Computed values

hybrid DFT (HSE06) run on AlAuO₂ (Pna2₁) finished: theoretical density = 7.632 g/cm^3, mean nearest-neighbour (NN) spacing = 1.842 Å, lattice parameter a = 6.034 Å, b lattice parameter = 6.386 Å, lattice parameter c = 5.781 Å, mean bond length between the Au site and its 4 nearest neighbours = 2.460 Å
PET-MAD-S 1.6+D3(BJ) (machine-learned potential) run on Cd2Be3STe4 (R3m) finished: min. optical phonon freq. at Γ (imag. as negative) = 28.65 1/cm
ωB97X run on CdRbClBr₂ (P2₁/m) finished: calculated electronic band gap = 8.82 eV
MACE-MPA-0+D3(BJ) (machine-learned potential) run on ordered Al₀.₅In₀.₅SiS₃ (Cm), +1.2% uniaxial strain along [100] finished: min. optical phonon freq. at Γ (imag. as negative) = 48.64 1/cm
DFT (r2SCAN) run on ZnCdMg₄O₆ (P3̄m1) finished: average volume per atom = 10.0 Å3/atom
MACE-MPA-0 (machine-learned potential) run on CuPtZr₆ (Pm3̄) finished: min. optical phonon freq. at Γ (imag. as negative) = 58.53 1/cm
PET-MAD-S 1.6 (machine-learned potential) run on ordered Sc₀.₅In₀.₂₅Al₀.₂₅N (C2/m), -1.6% uniaxial strain along [100] finished: average volume per atom = 10.8 Å3/atom
TM run on LiYRhBi (F-43m) finished: ΔHf = -0.69 eV atom⁻¹
DD-RSH-CAM run on MgOF (C2/m) finished: calculated smallest direct gap = 10.10 eV
DFT (r2SCAN) run on Sn₂InPtBa (Imm2), +1.6% biaxial strain in the (001) plane, other dimensions held finished: calculated electronic band gap = 0.00 eV
DFT (r2SCAN) run on LiAgCdSiSe3Te (P1) (remark: doubtful) finished: directional harmonic mean hole mass ⟨1/mh*⟩⁻¹ = 0.903 mₑ
hybrid DFT (HSE06) run on Tl2SiSe3 (P-1) finished: calculated electronic band gap = 2.23 eV; vs lab value: Tl2SiSe3 (phase not stated): band gap = 2.1 eV